{"compound": "H-covered Si(111)", "system": "reaction GaCl3(g) + H* → GaCl2* + HCl(g) (exchange with a surface group; the two bonds swap partners) at a surface Si atom, 1.15 nm² cell", "method": "ωB97M-V//r2SCAN+rVV10", "remark": "not checked against measurements", "energy of adsorption before reaction, with negative values for bound states [eV]": -0.54, "reaction energy from separated reactants to separated products [eV]": 0.20, "product-complex energy relative to the separated reactants (products adsorbed, not yet desorbed) [eV]": -0.08, "desorption energy E_des (gaseous product) [eV]": 0.28}
{"compound": "α-cristobalite SiO2(101) with single silanols (one OH per surface Si) at 4.9 per nm²", "system": "reaction O-AlMe2* + O → O-AlMe(CH2)* + OH (hydrogen abstraction by a radical; following O-H* + AlMe3 → O-AlMe2* + CH4; the grafted Al is bonded to one O and one OH of the surface), 1.63 nm² simulation cell", "method": "rev-vdW-DF2//r2SCAN+rVV10", "remark": "not checked against measurements", "energy of adsorption before reaction, with negative values for bound states [eV]": -0.70, "reaction energy from separated reactants to separated products [eV]": -0.27}